DFT results

1. HfAu2 in I4/mmm: DFT-PBE density of states within about 0.2 eV of the Fermi energy 0.516 states/eV per atom, avg. Fermi velocity vF 3.069 10⁵ m/s
2. trigonal InBN2 in P3m1, No. 156: HSE06@PBE computed VBM–CBM gap 1.8 eV
3. TiCuAl2 in R3m: EAM (force field) c44 27.17 GPa, Poisson's ratio νH in the Hill approximation 0.334, longitudinal sound velocity vl (polycrystalline) 5.367 km/s, transverse acoustic velocity vT in polycrystalline form 2.681 km/s, Debye temperature from elastic constants 356.0 K
4. trigonal Se in P3221, +6.75% shear strain between [1-100] and [0001]: DFT (LDA) ΔE vs. the undeformed cell 13.87 meV atom⁻¹, shearing stress 2.656 GPa
5. trigonal Ge3Si2C in P3m1, No. 156, (0001) in-plane biaxial strain of -1.5%: GFN1-xTB (tight binding) volume per atom 19 Å³ per atom
6. orthorhombic LuHf2Zr in Pmm2, No. 25: DFT-PBEsol formation energy 0.0 eV atom⁻¹
7. trigonal TaV2WCN3 in P3m1, No. 156: PET-OMAD-S (machine-learned potential) Voigt–Reuss–Hill shear modulus 210.5 GPa, E_Hill 518.1 GPa, c11 548.8 GPa, c12 170.0 GPa, c13 188.7 GPa, c33 718.4 GPa
8. Mo2SSe2Te in P3m1: PBE+D3(BJ) computed VBM–CBM gap 0.4 eV
9. tetragonal BaYAg2O5 in P4/mmm, No. 123: MACE-MPA-0 (machine-learned potential) formation energy -1.7 eV atom⁻¹
10. CrBr3, ultrathin sheet: DFT (LDA) electron affinity 4.8 eV
11. LaGaO3 in Pm-3m: DFT-PBEsol computed minimum direct energy gap 3.562 eV [experimental value: LaGaO3 (orthorhombic perovskite, Pnma): band gap 4.4 eV]
12. PtIn2 in Fm-3m: DFT-PBEsol (remark: without LO-TO splitting) highest optical phonon frequency at Γ 139 cm^-1